First-principles data

Calculations on YCrO3(110) [Pnma] on a MgCN2(01-12) [R-3m] substrate with r2SCAN+rVV10 with HSE06 band edges yield a barrier height for holes going from the film to the substrate of -0.20 eV and a barrier height for electrons going from the substrate to the film of -0.79 eV.
With r2SCAN+rVV10, we obtain for I4/mmm MoSi2(001) on Pnma GdScO3(001) a shortest nearest-neighbor distance across the interface of 1.69 Å and an interface dipole of 1.84 eV.
Calculations on the LaPt2(111) [Fd-3m]/HfO2(111) [Fm-3m] interface with r2SCAN+rVV10 yield a shortest nearest-neighbor distance across the interface of 2.30 Å and an interface dipole of 0.35 eV.
Calculations on the RuO2(100) [P42/mnm]/InS(100) [Pnnm] interface with r2SCAN+rVV10 yield a shortest nearest-neighbor distance across the interface of 2.04 Å and an interface dipole of 0.03 eV.
Calculations on amorphous Al0.8Be0.2O1.4 on 4H-SiC with r2SCAN with hybrid band edges (remark: a learned potential made the glass) yield a barrier height for holes going from the semiconductor to the insulator of 2.979 eV.
Calculations on amorphous Si0.9Ta0.1O1.76N0.2 on 4H-SiC with dielectric-dependent PBE0 (remark: a learned potential made the glass) yield a theoretical gate dielectric bandgap of 8.015 eV.
Calculations on the HgCdO2(100) [C2/m]/CaZn2As2(0001) [P-3m1] interface with r2SCAN+rVV10 yield an interface separation energy of 1.01 J/m2, a shortest nearest-neighbor distance across the interface of 2.01 Å and an interface dipole of 0.04 eV.
With r2SCAN with HSE06 band edges, we obtain for the Si(110)–YSi interface, with Zn segregation (remark: this method failed its lab check) an n-type Schottky barrier height of 0.49 eV and a p-type Schottky barrier height of 0.63 eV.
Calculations on Fd-3m La2Zr2O7(110) on Pna21 CdP2(100) with r2SCAN+rVV10 with HSE06 band edges yield a barrier height for holes going from the film to the substrate of -2.46 eV and a barrier height for electrons going from the substrate to the film of 0.97 eV.
With r2SCAN+rVV10 with HSE06 band edges, we obtain for Li2Te(110) [Fm-3m] on a CuInSe2(110) [I-42d] substrate a barrier height for holes going from the film to the substrate of -0.53 eV and a barrier height for electrons going from the substrate to the film of 1.65 eV.
Calculations on the Cu2O(111) [Pn-3m]/ScAlN2(100) [Pmc21] [wurtzite (11-20)] interface with r2SCAN+rVV10 yield an interface separation energy of 2.01 J/m2, a shortest nearest-neighbor distance across the interface of 1.78 Å and an interface dipole of 0.00 eV.
With r2SCAN+rVV10 with HSE06 band edges, we obtain for Sr3P2O8(0001) [R-3m] on an Al2O3(0001) [R-3c] substrate a barrier height for holes going from the film to the substrate of 0.30 eV and a barrier height for electrons going from the substrate to the film of -0.36 eV.